Simulation summary

With PET-OMAD-S+D3(BJ) (machine-learned potential), we obtain for Br6 Ca1 Sr2 [C2/m, monoclinic] (uniaxial strain ε = -0.75% along [001]) an E_strain of 0.208 meV atom⁻¹ and a longitudinal stress in uniaxial tension (+) or compression (−) of -0.278 GPa.
Calculations on Mg3 Se2 Sn1 Te2 [R3m, rhombohedral] ((11-20) plane strained biaxially by +2.4%, remaining dimensions unchanged) with PET-MAD-S 1.6 (machine-learned potential) yield an E_strain of 10.23 meV atom⁻¹ and a direction-averaged in-plane stress σip (positive for tension) of 2.501 GPa.
With GGA-PBEsol, we obtain for K2NiF4-type Sr2TiO4 (shear strain of +4.5% between the [110] and [001] directions) an E_strain of 5.976 meV atom⁻¹ and a shear stress of 3.181 GPa.
Calculations on AuIn2 [Pnma] (-2% biaxial strain in the (001) plane) with PET-MAD-S 1.6 (machine-learned potential) yield an E_strain of 3.943 meV atom⁻¹ and a direction-averaged in-plane stress σip (positive for tension) of -1.459 GPa.
Calculations on Ba1 Li2 O4 Si1 [I-42m, tetragonal] (+2% isotropic strain within the (100) plane) with PBEsol+D3(BJ) yield an E_strain of 3.923 meV atom⁻¹ and a direction-averaged in-plane stress σip (positive for tension) of 2.683 GPa.
Calculations on Gd1 Zn2 [Fd-3m, cubic] (uniaxial strain ε = -1% along [110]) with PET-OMat-S (machine-learned potential) yield an E_strain of 0.550 meV atom⁻¹ and a longitudinal stress in uniaxial tension (+) or compression (−) of -0.898 GPa.
Calculations on CrRhPd6 [P4/mmm] (-1% biaxial strain in the (110) plane) with MACE-MPA-0 (machine-learned potential) yield an E_strain of 1.659 meV atom⁻¹ and a direction-averaged in-plane stress σip (positive for tension) of -1.810 GPa.
With GGA-PBEsol, we obtain for ordered Mg0.5Cd0.5Se0.5Te0.5 [R3m, rhombohedral] (+1% isotropic strain within the (10-10) plane) an E_strain of 1.038 meV atom⁻¹ and a direction-averaged in-plane stress σip (positive for tension) of 0.608 GPa.